{"formula": "hydrogenated amorphous silicon carbide (SiC:H) with 42% H (modelled as Si40C44H60)", "case": "reaction Si-H + CH3OH → Si-OCH3 + H2 of one molecule with one Si-H bond, at one 1.49 Å bond picked for a low transition state, with the attacked Si bonded to 1 H and 3 C, and the leaving H to 1 Si", "xc": "rev-vdW-DF2 on r2SCAN+rVV10 geometries", "remark": "not checked against measurements; the glass is a bond-switching model", "energy of the unreacted molecule adjacent to the bond vs. the isolated molecule and guest-free glass [eV]": -0.36}
{"formula": "a-La2Hf2O7", "case": "reaction La-O + NH3 → La-NH2 + H-O of one molecule with one La-O bond, at one 2.55 Å bond picked as typical, with the attacked La bonded to 8 O, and the leaving O to 1 Hf and 3 La at angles of 101°, 111° and 115° to the bond", "xc": "r2SCAN+rVV10", "remark": "not checked against measurements; a learned potential made the glass; other bonds change too; the search is unsure in glasses with a metal; includes a lasting rearrangement of the glass", "energy of the unreacted molecule adjacent to the bond vs. the isolated molecule and guest-free glass [eV]": 1.52}
{"formula": "organosilicate glass (SiCOH) with 25% of the bridging O atoms replaced by CH2 (Si32C16O48H32 supercell)", "case": "reaction Si-C + HBr → Si-Br + H-C of one molecule with one Si-C bond, at one 1.87 Å bond picked for a low product, with the attacked Si bonded to 2 O and 2 C, and the leaving C to 2 H and 2 Si at angles of 103°, 114° and 116° to the bond", "xc": "r2SCAN on r2SCAN+rVV10 geometries", "remark": "not checked against measurements; the glass is a bond-switching model", "energy of the unreacted molecule adjacent to the bond vs. the isolated molecule and guest-free glass [eV]": -0.12}
{"formula": "amorphous CaMgSi2O6", "case": "reaction Ca-O + H2 → Ca-H + H-O of one molecule with one Ca-O bond, at one 2.45 Å bond picked for a low product, with the attacked Ca bonded to 5 O, and the leaving O to 1 Si, 1 Mg and 1 Ca at angles of 98° and 137° to the bond", "xc": "r2SCAN on r2SCAN+rVV10 geometries", "remark": "not checked against measurements; a learned potential made the glass; other bonds change too; the search is unsure in glasses with a metal", "energy of the unreacted molecule adjacent to the bond vs. the isolated molecule and guest-free glass [eV]": 0.28}